Zn3AsCl3 (Pm)
functional: GW (G0W0 from HSE06)
calculated widest gap near the Fermi level: 2.897 eV
calculated gap between filled and empty levels: 2.897 eV